r²SCAN run on (110)-oriented Mg4Pd3Sb4 surface (No. 215) finished: adsorption energy of whole H2 in r2SCAN = -0.08 eV
r²SCAN run on (110)-oriented Zn8TeSe7 surface (No. 216) finished: adsorption energy of whole H2 in r2SCAN = -0.05 eV